Simulation summary

With DFT (r2SCAN), we obtain for manganese bismuth phosphide (Mn6Bi2P) (space group P-62m, hexagonal) a magnetic moment per atom of 2.3 μB/atom. Calculations on intermetallic Co3Pd4Ni (space group Pmm2, orthorhombic) (+1% uniaxial strain along [010]) with hybrid DFT (HSE06) yield a calculated E_g of 0.0 eV. Calculations on copper tantalum oxide (CuTa2O6) (space group Cmmm, orthorhombic) with SevenNet-l3i5 (machine-learned potential) (remark: without LO-TO splitting) yield a highest optical phonon frequency at Γ of 850 1/cm. With DFT-PBEsol, we obtain for TlAt (space group Fm-3m, cubic) a hole effective mass m_h* harmonically averaged over directions of 0.266 m0, a modulus of rigidity (Hill average) of 7.31 GPa, a modulus of elasticity (Hill average) of 19.32 GPa, an elastic stiffness coefficient c11 of 47.68 GPa and an elastic stiffness coefficient c12 of 3.14 GPa. Calculations on TiTaMn4 (space group P-3m1) with DFT (r2SCAN) (remark: doubtful) yield a magnetic moment per atom of 0.7 μB/atom. Calculations on ordered Hg0.6Zn0.4S (space group Cm, monoclinic) with PET-OMat-S (machine-learned potential) yield a volume per atom of 24 Å3/atom. With DFT (r2SCAN), we obtain for Ba3CaGe2O9 (space group P-3m1, trigonal) (on the lattice of Ba3CaSn2O9) a calculated E_g of 0.0 eV. With DFT (r2SCAN), we obtain for ordered Mg0.5Hg0.5S (space group P3m1, trigonal) a volume per atom of 24 Å3/atom. With MACE-MPA-0 (machine-learned potential), we obtain for tungsten cobalt gallium sulfide (W4CoGaS8) (space group F-43m, cubic) (remark: without LO-TO splitting) a highest optical phonon frequency at Γ of 524 1/cm. With r²SCAN+rVV10, we obtain for ordered SnS1.25Te0.75 (space group P3m1, trigonal) (remark: doubtful: it includes the strain energy of another functional's geometry) an enthalpy of formation of -0.4 eV atom⁻¹. Calculations on Th3P4-type Sm3S4 with DFT (r2SCAN) yield a magnetic moment per atom of 2.3 μB/atom. Calculations on intermetallic FeIr4Mg3 (space group P4/mmm, tetragonal) with DFT (LDA) yield a volume per atom of 14 Å3/atom. With vdW-DF-cx, we obtain for calcium lead hafnium oxide (CaPb2Hf3O9) (space group Cmmm, orthorhombic) (at 1.5 GPa) an average electron effective mass of 0.56 m0. Calculations on Sc2SiS (space group R-3m, rhombohedral) with DFT-PBEsol yield a volume per atom of 18 Å3/atom. Calculations on cesium yttrium fluoride (Cs3YF6) (space group Fm-3m, cubic) with mTASK yield a calculated E_g of 10.6 eV. Calculations on intermetallic TiCu5 (space group F-43m, cubic) with BEEF-vdW yield an enthalpy of formation of 0.0 eV atom⁻¹. Calculations on yttrium rhenium platinum silicide (Y2RePt3Si4) (space group P-4m2, tetragonal) with PBEsol+SOC yield a density of states within about 0.2 eV of the Fermi energy of 0.382 states/eV per atom. Calculations on tungsten arsenide (WAs) (space group Cmcm, orthorhombic) with SCAN yield a density of states within about 0.4 eV of the Fermi energy of 0.521 states/eV per atom. Calculations on Fe3Ni (space group Immm) (at 2 GPa) with DFT (r2SCAN) yield a density of states within about 0.2 eV of the Fermi energy of 0.716 states/eV per atom, a mean Fermi velocity ⟨v_F⟩ of 3.622 10⁵ m/s, a degree of spin polarisation around E_F of -62.86 % and a largest local magnetic moment (spin contribution) of 2.861 Bohr magnetons. With DFT (r2SCAN), we obtain for TaMo3Se6Te2 (space group Cm, monoclinic) (+2% uniaxial strain along [100], other dimensions held) a calculated E_g of 0.0 eV. With DFT (r2SCAN), we obtain for intermetallic Ti2Co3NiAl10 (space group Amm2, orthorhombic) (+0.8% uniaxial strain along [010]) a volume per atom of 14 Å3/atom. With SG4, we obtain for intermetallic NbRu2RhAl2 (space group P4mm, tetragonal) an enthalpy of formation of -0.6 eV atom⁻¹. With DFT-PBEsol, we obtain for cubic K2SnCl6 (space group Fm-3m) a modulus of rigidity (Hill average) of 7.78 GPa, a modulus of elasticity (Hill average) of 19.97 GPa, an elastic stiffness coefficient c11 of 22.66 GPa, an elastic stiffness coefficient c12 of 11.75 GPa and an elastic stiffness coefficient c44 of 9.86 GPa. With rMS-RPBEl, we obtain for Pb3Ge5Se2Te6 (space group Cm, monoclinic) a calculated E_g of 0.5 eV. Calculations on zirconium bismuth nitride (Zr2BiN) (space group P6_3/mmc, hexagonal) with AM05 (remark: doubtful: it includes the strain energy of another functional's geometry) yield an enthalpy of formation of -1.2 eV atom⁻¹. Calculations on intermetallic MnNi6Ga (space group P4/mmm, tetragonal) (-1.6% uniaxial strain along [001]) with DFT-PBEsol yield a volume per atom of 11 Å3/atom. Calculations on LaSiO (space group R-3m) with PBE0-1/3 yield a calculated E_g of 2.0 eV. With hybrid DFT (HSE06), we obtain for Fr3HBr2 (space group P-3m1, trigonal) (on the lattice of Fr3HCl2) a calculated smallest direct gap of 3.995 eV, a modulus of rigidity (Hill average) of 5.70 GPa, a modulus of elasticity (Hill average) of 15.05 GPa, an elastic stiffness coefficient c11 of 19.58 GPa, an elastic stiffness coefficient c12 of 8.77 GPa and an elastic stiffness coefficient c13 of 12.35 GPa. Calculations on In2Ga2ZnCuO8 (space group Pm, monoclinic) (-2% uniaxial strain along [010]) with DFT (r2SCAN) yield a unit cell dimension a of 5.882 Å, a unit-cell edge length b of 3.296 Å, a lattice parameter c of 8.626 Å, a density ρ of 6.391 g/cm^3, a mean nearest-neighbor separation of 1.972 Å and a shortest center-to-vertex distance in the O coordination polyhedron of 1.913 Å. Calculations on VClBr3 (space group Pmn2_1, orthorhombic) (at 1.5 GPa) with r²SCAN+D3(BJ) yield a magnetic moment per atom of 0.2 μB/atom. With PBEsol+SOC, we obtain for intermetallic CrCo3 (space group Pmmn, orthorhombic) (remark: doubtful) a magnetic moment per atom of 0.3 μB/atom. With DFT (r2SCAN), we obtain for intermetallic PdPt4Ni3 (space group I4/mmm, tetragonal) (+1.5% biaxial strain in the (110) plane, other dimensions held) a density of states within about 0.2 eV of the Fermi energy of 0.887 states/eV per atom, a degree of spin polarisation around E_F of -57.59 %, a largest local magnetic moment (spin contribution) of 1.052 Bohr magnetons, an energy relative to the unstrained structure of 9.678 meV per atom and an average in-plane stress (tensile positive) of 7.144 GPa.